G0W0 from r2SCAN predicts that YSbO4 in #15 has a theoretical minimum direct gap minus fundamental gap from G0W0, excluding exciton binding of 0.11 eV.
G0W0 from r2SCAN predicts that HgCdBr4 in #166 has a theoretical minimum direct gap minus fundamental gap from G0W0, excluding exciton binding of 0.00 eV.
G0W0 from r2SCAN gives Ag2ZnPtO4 in #162 a theoretical minimum direct gap minus fundamental gap from G0W0, excluding exciton binding of 0.51 eV.
G0W0 from r2SCAN predicts that AcGaN2 in #152 has a theoretical minimum direct gap minus fundamental gap from G0W0, excluding exciton binding of 0.24 eV.
G0W0 from r2SCAN gives C-type lutetium sesquioxide a theoretical minimum direct gap minus fundamental gap from G0W0, excluding exciton binding of 0.00 eV.